DFT results

| crystal | system | theory | remark | result |
|---|---|---|---|---|
| decomposition of surface-bound NH₂N to surface-bound NH₂ and nitrogen adatom on Ir(111) | - | harmonic transition-state theory on rev-vdW-DF2 | this method missed its lab check on barriers | log10 of the forward rate coefficient in s⁻¹ at 200 °C 7.0; log10 of the forward rate coefficient in s⁻¹ at 300 °C 8.0; log10 of the forward rate coefficient in s⁻¹ at 400 °C 8.7; log10 of the reverse rate constant in s⁻¹ at 300 °C, per site at unit coverages -0.8 |
| splitting of CH₃OH* into co-products CH₃* and OH* on the (0001) face of ruthenium | - | harmonic transition-state theory on r²SCAN+rVV10//rev-vdW-DF2 | the same calculation in rev-vdW-DF2 missed its lab check on barriers | log10 of the forward rate coefficient in s⁻¹ at 200 °C -4.8; log10 of the forward rate coefficient in s⁻¹ at 300 °C -1.6; log10 of the forward rate coefficient in s⁻¹ at 400 °C 0.7; log10 of the reverse rate constant in s⁻¹ at 300 °C, per site at unit coverages -11.9; log10 of the probability of reaction per surface impingement from the gas at 300 °C -10.0 |
| splitting of CH₃C(CH₂)O* into co-products CH₃CO* and CH₂* on the (111) face of copper | - | harmonic transition-state theory on optB88-vdW//rev-vdW-DF2 | the same calculation in rev-vdW-DF2 missed its lab check on barriers | log10 of the forward rate coefficient in s⁻¹ at 200 °C -3.7; log10 of the forward rate coefficient in s⁻¹ at 300 °C -0.8; log10 of the forward rate coefficient in s⁻¹ at 400 °C 1.3; log10 of the reverse rate constant in s⁻¹ at 300 °C, per site at unit coverages 10.7 |
| Cl atom transfer from adsorbed SiCl₃ to the Si-terminated C54-TiSi₂(111) surface, leaving SiCl₂* | - | harmonic transition-state theory on rev-vdW-DF2 | this method missed its lab check on barriers | log10 of the forward rate coefficient in s⁻¹ at 200 °C 10.7; log10 of the forward rate coefficient in s⁻¹ at 300 °C 11.1; log10 of the forward rate coefficient in s⁻¹ at 400 °C 11.3; log10 of the reverse rate constant in s⁻¹ at 300 °C, per site at unit coverages 11.4 |
| the reaction CH3CHCH2* → CH2CHCH2* + H* on Si-terminated NiSi2(111) | - | harmonic transition-state theory on optB88-vdW//rev-vdW-DF2 | the same calculation in rev-vdW-DF2 missed its lab check on barriers | log10 of the forward rate coefficient in s⁻¹ at 200 °C 5.3; log10 of the forward rate coefficient in s⁻¹ at 300 °C 6.7; log10 of the forward rate coefficient in s⁻¹ at 400 °C 7.8; log10 of the reverse rate constant in s⁻¹ at 300 °C, per site at unit coverages 7.8; log10 of the probability of reaction per surface impingement from the gas at 300 °C -2.0 |
| CO₂(ads) → CO(ads) + O(ads) on Mo(110) with a preadsorbed CO density of 10.7 nm⁻² | slab cell with a surface area of 1.12 nm² | harmonic transition-state theory on RPBE//rev-vdW-DF2 | the saddle is mainly another motion than the bond's breaking | log10 of the forward rate coefficient in s⁻¹ at 200 °C -8.3; log10 of the forward rate coefficient in s⁻¹ at 300 °C -5.1; log10 of the forward rate coefficient in s⁻¹ at 400 °C -2.8; log10 of the reverse rate constant in s⁻¹ at 300 °C, per site at unit coverages 0.0 |
| Al(CH₃CH(CH₂)CH₃)3Br* decomposition to Al(CH₃CH(CH₂)CH₃)3* + Br* on the Al termination of Al₃Ta(110) | - | harmonic transition-state theory on rev-vdW-DF2 | this method missed its lab check on barriers | log10 of the forward rate coefficient in s⁻¹ at 200 °C 7.8; log10 of the forward rate coefficient in s⁻¹ at 300 °C 8.6; log10 of the forward rate coefficient in s⁻¹ at 400 °C 9.2; log10 of the reverse rate constant in s⁻¹ at 300 °C, per site at unit coverages 9.0 |
| the reaction CHCHCHCCCHO* → CCHCHCCCHO* + H* on Rh(211) | - | harmonic transition-state theory on RPBE//rev-vdW-DF2 | - | log10 of the forward rate coefficient in s⁻¹ at 200 °C 9.1; log10 of the forward rate coefficient in s⁻¹ at 300 °C 9.8; log10 of the forward rate coefficient in s⁻¹ at 400 °C 10.3; log10 of the reverse rate constant in s⁻¹ at 300 °C, per site at unit coverages 5.6 |
| reaction NbH3(Cp)* → NbH2(Cp)* + H* on Si-terminated NbSi2(10-12) | - | harmonic transition-state theory on optB88-vdW//rev-vdW-DF2 | the same calculation in rev-vdW-DF2 missed its lab check on barriers; the surface itself rearranges | log10 of the forward rate coefficient in s⁻¹ at 200 °C 10.4; log10 of the forward rate coefficient in s⁻¹ at 300 °C 10.9; log10 of the forward rate coefficient in s⁻¹ at 400 °C 11.3; log10 of the reverse rate constant in s⁻¹ at 300 °C, per site at unit coverages 5.6 |
| HfCl₄* → HfCl₃* + Cl* on Hf/N-terminated HfN(100) | - | harmonic transition-state theory on optB88-vdW//rev-vdW-DF2 | the same calculation in rev-vdW-DF2 missed its lab check on barriers; the program warned about an electronic state | log10 of the forward rate coefficient in s⁻¹ at 200 °C 0.6; log10 of the forward rate coefficient in s⁻¹ at 300 °C 2.8; log10 of the forward rate coefficient in s⁻¹ at 400 °C 4.4; log10 of the reverse rate constant in s⁻¹ at 300 °C, per site at unit coverages 8.5; log10 of the probability of reaction per surface impingement from the gas at 300 °C 0.0 |
| decomposition of adsorbed CHNH to adsorbed HCN and adsorbed H on the silicon-terminated (101̄1) face of hexagonal MoSi₂ | - | harmonic transition-state theory on rev-vdW-DF2 | this method missed its lab check on barriers | log10 of the forward rate coefficient in s⁻¹ at 200 °C 1.3; log10 of the forward rate coefficient in s⁻¹ at 300 °C 3.4; log10 of the forward rate coefficient in s⁻¹ at 400 °C 4.9; log10 of the reverse rate constant in s⁻¹ at 300 °C, per site at unit coverages 2.7 |
| the reaction CO* → C* + O* on Ni/Si-terminated NiSi(111) | - | harmonic transition-state theory on r²SCAN+rVV10//rev-vdW-DF2 | the same calculation in rev-vdW-DF2 missed its lab check on barriers | log10 of the forward rate coefficient in s⁻¹ at 200 °C 3.2; log10 of the forward rate coefficient in s⁻¹ at 300 °C 4.7; log10 of the forward rate coefficient in s⁻¹ at 400 °C 5.8; log10 of the probability of reaction per surface impingement from the gas at 300 °C -2.3 |
| CH₃CH₂CH₂CH* → CH₃CH₂CH₂C* + H* on Al/Rh-terminated RhAl(110) | - | harmonic transition-state theory on RPBE//rev-vdW-DF2 | - | log10 of the forward rate coefficient in s⁻¹ at 200 °C 8.0; log10 of the forward rate coefficient in s⁻¹ at 300 °C 8.9; log10 of the forward rate coefficient in s⁻¹ at 400 °C 9.6; log10 of the reverse rate constant in s⁻¹ at 300 °C, per site at unit coverages 5.3 |
| Co(CH₂CHCH₂)(CO)₃* + O* → Co(CH₂CHCH)(CO)₃* + OH* on Co(0001) | - | harmonic transition-state theory on RPBE//rev-vdW-DF2 | - | log10(kf/s⁻¹) at 200 °C, per site at unit coverages 2.5; log10(kf/s⁻¹) at 300 °C, per site at unit coverages 4.4; log10(kf/s⁻¹) at 400 °C, per site at unit coverages 5.7; log10 of the reverse rate constant in s⁻¹ at 300 °C, per site at unit coverages 3.9 |
| reaction Al(CH3CH(CH2)CH3)(EtCp)* → Al(CH3CH(CH2)CH3)* + (EtCp)* on Al/Ir-terminated IrAl(110) | - | harmonic transition-state theory on r²SCAN+rVV10//rev-vdW-DF2 | the same calculation in rev-vdW-DF2 missed its lab check on barriers | log10 of the forward rate coefficient in s⁻¹ at 200 °C 9.6; log10 of the forward rate coefficient in s⁻¹ at 300 °C 10.2; log10 of the forward rate coefficient in s⁻¹ at 400 °C 10.7; log10 of the reverse rate constant in s⁻¹ at 300 °C, per site at unit coverages 10.2 |
| splitting of SiFCH₃* into co-products CH₃* and SiF* on the (110) face of tungsten | - | harmonic transition-state theory on RPBE//rev-vdW-DF2 | - | log10 of the forward rate coefficient in s⁻¹ at 200 °C 8.5; log10 of the forward rate coefficient in s⁻¹ at 300 °C 9.2; log10 of the forward rate coefficient in s⁻¹ at 400 °C 9.7; log10 of the reverse rate constant in s⁻¹ at 300 °C, per site at unit coverages 3.7 |
| surface reaction CHCHCCCHCH(a) → CHCHCCCH(a) + CH(a) over Si-terminated IrSi(011) (axes b < a < c) | - | harmonic transition-state theory on RPBE//rev-vdW-DF2 | - | log10 of the forward rate coefficient in s⁻¹ at 200 °C -7.8; log10 of the forward rate coefficient in s⁻¹ at 300 °C -4.1; log10 of the forward rate coefficient in s⁻¹ at 400 °C -1.6; log10 of the reverse rate constant in s⁻¹ at 300 °C, per site at unit coverages 6.6 |
| reaction Ni(acac)2* → Ni(acac)* + acac* on Al/Ni-terminated NiAl(110) | acac: acetylacetonate | harmonic transition-state theory on r²SCAN+rVV10//rev-vdW-DF2 | the same calculation in rev-vdW-DF2 missed its lab check on barriers; no saddle was found on the path | log10 of the forward rate coefficient in s⁻¹ at 200 °C 10.1; log10 of the forward rate coefficient in s⁻¹ at 300 °C 10.8; log10 of the forward rate coefficient in s⁻¹ at 400 °C 11.2; log10 of the reverse rate constant in s⁻¹ at 300 °C, per site at unit coverages 8.1; log10 of the probability of reaction per surface impingement from the gas at 300 °C 0.0 |
| SiI₂CH₂CHCH₂* -> SiICH₂CHCH₂* + I* on δ-Ni₂Si(100) with Ni termination, in the b < a < c setting | - | harmonic transition-state theory on optB88-vdW//rev-vdW-DF2 | the same calculation in rev-vdW-DF2 missed its lab check on barriers | log10 of the forward rate coefficient in s⁻¹ at 200 °C 12.1; log10 of the forward rate coefficient in s⁻¹ at 300 °C 12.1; log10 of the forward rate coefficient in s⁻¹ at 400 °C 12.2; log10 of the reverse rate constant in s⁻¹ at 300 °C, per site at unit coverages 9.6 |
| the reaction AlClI2* → AlClI* + I* on Al-terminated θ-CuAl2(001) | - | harmonic transition-state theory on rev-vdW-DF2 | this method missed its lab check on barriers | log10 of the forward rate coefficient in s⁻¹ at 200 °C 10.9; log10 of the forward rate coefficient in s⁻¹ at 300 °C 11.2; log10 of the forward rate coefficient in s⁻¹ at 400 °C 11.5; log10 of the reverse rate constant in s⁻¹ at 300 °C, per site at unit coverages 11.2; log10 of the probability of reaction per surface impingement from the gas at 300 °C 0.0 |
| surface reaction TiI(ads) + H(ads) → Ti(ads) + HI(ads) on TiN(100), N/Ti-terminated | - | harmonic transition-state theory on RPBE//rev-vdW-DF2 | no saddle, and the path may rise further | log10(kf/s⁻¹) at 200 °C, per site at unit coverages -11.5; log10(kf/s⁻¹) at 300 °C, per site at unit coverages -7.1; log10(kf/s⁻¹) at 400 °C, per site at unit coverages -4.0 |
| the reaction AlH3* + ScI3* → AlH3I* + ScI2* on Al/Sc-terminated Al3Sc(111) | - | harmonic transition-state theory on r²SCAN+rVV10//rev-vdW-DF2 | the same calculation in rev-vdW-DF2 missed its lab check on barriers; the barrier may be too low, as DFT didn't follow the whole path | log10(kf/s⁻¹) at 200 °C, per site at unit coverages -3.7; log10(kf/s⁻¹) at 300 °C, per site at unit coverages -1.0; log10(kf/s⁻¹) at 400 °C, per site at unit coverages 1.0 |
| cyclo[CH(CH₂CH₃)CH₂CH₂CH₂CH₂]* → cyclo[C(CH₂CH₃)CH₂CH₂CH₂CH₂]* + H* on CsCl-type RuSi(110) with mixed Ru/Si termination | - | harmonic transition-state theory on optB88-vdW//rev-vdW-DF2 | the same calculation in rev-vdW-DF2 missed its lab check on barriers | log10 of the forward rate coefficient in s⁻¹ at 200 °C -2.5; log10 of the forward rate coefficient in s⁻¹ at 300 °C 0.1; log10 of the forward rate coefficient in s⁻¹ at 400 °C 1.9; log10 of the reverse rate constant in s⁻¹ at 300 °C, per site at unit coverages 5.3; log10 of the probability of reaction per surface impingement from the gas at 300 °C -9.9 |
| cyclo[CH₂CH₂CH₂CHCH](a) → cyclo[CH₂CH₂CHCHCH](a) + H(a) step on a RuAl(100) slab with Al termination | - | harmonic transition-state theory on r²SCAN+rVV10//rev-vdW-DF2 | the same calculation in rev-vdW-DF2 missed its lab check on barriers | log10 of the forward rate coefficient in s⁻¹ at 200 °C 4.0; log10 of the forward rate coefficient in s⁻¹ at 300 °C 5.6; log10 of the forward rate coefficient in s⁻¹ at 400 °C 6.7; log10 of the reverse rate constant in s⁻¹ at 300 °C, per site at unit coverages 6.6; log10 of the probability of reaction per surface impingement from the gas at 300 °C -4.6 |